compound; symmetry; case; functional; remark; result
Sn5Si7; Pmm2; neutral silicon vacancy (V_Si) (site 5 of 7), 24-atom cell, Sn-rich; rSCAN; doubtful: it includes the strain energy of another functional's geometry; ΔEf 2.61 eV
FrNa2AsS4(100) surface; I-42m; 10.8 Å film; HSE06; -; calculated energy band gap 3.28 eV
YNbN2O(010) surface; Pmc21; 6.2 Å film; HSE06; -; "mean nearest-neighbour distance 1.992 Å; z_max − z_min of the slab's atomic positions 4.631 Å; closest atom–atom distance 1.882 Å"
Pb2Sn3HgTe6; P-1; neutral tellurium vacancy (V_Te) (next to 2 Hg, 1 Pb and 3 Sn), 36-atom cell, from the pure elements; r²SCAN+rVV10; doubtful: it includes the strain energy of another functional's geometry; ΔEf 0.74 eV
Ga2AlAs3; P31m; (10-10) surface, 18.0 Å film; LDA; -; electron affinity χ 4.24 eV
Mg3Nb6O11; P-3m1; arsenic on the oxygen site (As_O) (next to 1 Mg and 3 Nb), 1 in 22; MS0; doubtful: it includes the strain energy of another functional's geometry; substitutional energy 6.37 eV
Cr3Si-type Mo3Pt; -; tin on the platinum site (Sn_Pt), 1 in 8; PET-MAD-S 1.6 (machine-learned potential); -; substitutional energy 0.35 eV
Fe4Co3NiB4; Amm2; neutral cobalt vacancy (V_Co) (next to 4 B, 4 Co, 4 Fe and 3 Ni), 36-atom cell; r2SCAN; -; "average displacement of first-nearest-neighbor atoms away from the defect site -0.026 Å; maximum displacement of a host atom from its unrelaxed position 0.142 Å"